- Sr2MnSi2O7 (P-421m), (110) surface, ending in SiO over 2 O, from the bulk band edges: r²SCAN+U EA 1.7 eV
- MgHg$_2$S$_3$ (Imm2), Hg$_{S}$ center, 4d site at (0, 0.16, 0.25): r²SCAN+rVV10 with HSE06 band edges (remark: From another starting structure this defect rearranged the whole cell, so a lower form exists, its energies are upper limits, and its levels may be wrong) (+2/0) CTL above the VBM 1.39 eV, (+2/0) CTL below the CBM 0.15 eV
- orthorhombic YCoO$_3$, Mg$_{Y}$ center: r²SCAN with HSE06 band edges (remark: further charges may be stable) unpaired-electron count n$_{unp}$ at a net charge of 0 1, unpaired-electron count n$_{unp}$ at a net charge of -1 0.00
- Sn2SeS3 (Pmn21): r²SCAN+rVV10 single-layer thickness (outermost atoms, center to center) 3.07 Å, interlayer spacing in the crystal 6.07 Å, minimum interlayer atom–atom distance 3.69 Å
- BiIn$_2$GaS$_6$ (P2$_1$/m), v$_{Ga}$ center, growth conditions giving the lowest defect formation energy: r²SCAN+rVV10 with HSE06 band edges (remark: further charges may be stable) defect formation energy at mid-gap 2.14 eV
- (100)-oriented CaTe$_2$O$_5$ surface (P2$_1$/c), outermost layer O, subsurface Te, from the bulk band edges: HSE06 EA 2.9 eV
- (11$\bar{2}$6)-oriented Ca$_3$Pd$_2$ surface (R$\bar{3}$), outermost layer Ca$_3$Pd, subsurface Ca$_3$Pd$_4$: r2SCAN surface energy σ 0.8 J m-2
- zinc-blende Ge$_{0.5}$Si$_{0.5}$, Cr$_{Si}$ center: r²SCAN with HSE06 band edges (remark: further charges may be stable) zero-phonon line (ZPL) for hole capture at q = -1 0.69 eV, reorganization energy for hole capture by the q = -1 defect 0.13 eV, average phonon energy for hole capture in charge state -1 27 meV, lower-bound Huang-Rhys factor for capture of a hole by the defect with charge -1 4.6, classical nonradiative hole-trapping barrier (defect charge -1 before capture) 0.63 eV, luminescence band maximum for radiative capture of a hole by the defect with charge -1 0.56 eV
- monoclinic HfO2 (P21/c), La on Hf's site next to La on Hf's site: r2SCAN (remark: the host may rearrange around La_Hf–La_Hf(+1); a lower state of La_Hf–La_Hf(+1) may be missing; the host may rearrange around La_Hf–La_Hf(0)) (+1/0) CTL above the VBM -0.42 eV
- orthorhombic KCaF$_3$ (Pnma), H$_{i}$ center: HSE06 (+1/−1) CTL above the VBM 6.31 eV, (+1/−1) CTL below the CBM 2.66 eV
- bixbyite Y$_2$O$_3$, Al$_{i}$ diffusion, triply positive: r2SCAN migration energy (E$_m$) for three-dimensional transport 1.87 eV
- (001)-oriented ScVPt$_2$Sn$_2$ surface (Pmn2$_1$), outermost layer half a layer of Pt, subsurface ScVSn$_2$, from the bulk band edges: r2SCAN valence band maximum below the vacuum level 4.2 eV